Within DFT-PBE, Pb2SiO4 (dilead silicate) [P2_1] is found to have a density of 5.87 g/cm³, a formation energy with respect to competing phases of 25 meV/atom and an E_coh per atom of 5.12 eV/atom. Experimentally, Pb2SiO4 (phase not stated) has a density of 7.6 g/cm³. Li3NiGa2 [P-3m1] was studied in DFT (r2SCAN), where its density equals 4.57 g/cm³, its E_coh per atom equals 2.84 eV/atom and its total DOS at the Fermi energy equals 0.31 per eV per atom.